{"compound": "AlP (F-43m) with Sn on 6.25% of the Al sites (1.5×10²¹ cm⁻³)", "system": "periodic array of neutral dopants, at the undoped r2SCAN lattice, no spin-orbit coupling", "method": "r2SCAN meta-GGA", "remark": "not checked against measurements", "number of free electrons per dopant": 1}
{"compound": "HfZrO4", "space_group": "Pc", "system": "Y on Zr's site next to interstitial H, polar orthorhombic phase, Hf and Zr in alternate (001) planes, charge -1, spin 1/2, about C1 symmetry, nucleus: Y with 7 O at 2.15 to 2.36 Å and 1 H at 2.69 Å, part of the defect, 5.09 Å from the atom with the most spin", "method": "DD-PBE0 on HSE06 geometries", "remark": "this charge is never the stable one", "net spin on the atom (in its Voronoi cell) [electrons]": 0.003}
{"compound": "O vacancy whose neighbors include 2 N in place of 2 O, near the interface of a-HfO₂ on a-In₂O₃", "system": "0.0 Å into the amorphous HfO2 from interface 1", "method": "r2SCAN meta-GGA", "remark": "one site in one model; one charge is only metastable; involves a charge at which two N have bonded as N2 or its anion; the defect moves or rebonds away from this site; includes a wider rearrangement of the stack; an unsure charge correction; its depth differs with its charge; the same calculation in HSE06 missed its lab check", "transition level above valence band of amorphous In2O3 (+5/+3) [eV]": 1.25}
{"compound": "α-cristobalite SiO2(101) with 4.9 single silanols per nm²", "system": "band of the O-H stretch of weakly hydrogen-bonded OH bonded to Si (the lower in wavenumber of 2 such; 4 modes per cell) at the reacting site before the step O-H* + MoOCl4 → O-MoOCl3* + HCl, 1.6 nm² cell", "method": "r2SCAN+rVV10", "remark": "such values missed their lab check in r2SCAN+rVV10", "harmonic wavenumber (intensity-weighted mean) [cm-1]": 3696, "harmonic wavenumber with D in place of H [cm-1]": 2692}
{"compound": "oxidation of the Ge–Ge bond in the germanium cluster model GeH(OH)₂–GeH₃ by ClO⁻ in aqueous solution", "system": "3 further explicit waters, etchant at 1 mol/L, multistep oxidation", "method": "LC-ωPBE-D3(BJ)/SMD//B3LYP-D4", "remark": "this method missed its lab check", "Gibbs energy of the reactant complex relative to the separated reactants (25 °C) [kJ/mol]": 25.2, "Gibbs energy of the intermediate relative to the separated reactants (adduct, 25 °C) [kJ/mol]": 44.3, "Gibbs energy of the second transition state relative to the separated reactants (Ge-O forms, Ge-Ge breaks and O-Cl breaks, 25 °C) [kJ/mol]": 117.4, "Gibbs energy of the product complex relative to the separated reactants (25 °C) [kJ/mol]": -339.1}
{"compound": "tetraboron carbide", "space_group": "Cm", "system": "point defect Pdᵢ", "method": "HSE06 hybrid DFT", "remark": "a lower state may be missing; less sure for a partly filled d or f shell; the host's gap may be too narrow; this method missed its lab check", "transition level above valence band (+1/0) [eV]": 0.68, "transition level below conduction band (+1/0) [eV]": 3.13, "transition level above valence band (0/-2) [eV]": 3.33, "transition level below conduction band (0/-2) [eV]": 0.48}
{"compound": "wurtzite AlN", "space_group": "P63mc", "system": "B on Al's site next to Be on Al's site, charge 0, spin 1/2, about C1 symmetry, nucleus: Al with 4 N at 1.86 to 1.96 Å, 1.96 Å from the atom with the most spin", "method": "r2SCAN on HSE06 geometries", "quadrupole coupling eQVzz/h of ²⁷Al [MHz]": 6.50, "net spin on the atom (in its Voronoi cell) [electrons]": -0.001}
{"compound": "HCOO* → CO₂* + H* on Ir(100)", "method": "optB88-vdW//rev-vdW-DF2", "remark": "the same calculation in rev-vdW-DF2 missed its lab check", "activation barrier from the adsorbed reactant [eV]": 0.94}